Simulation summary

Crystal; Symmetry; Method; Hole mass (harmonic mean over directions) [m_e]
monoclinic Mg2V2O7; C2/m; AM05; 2.236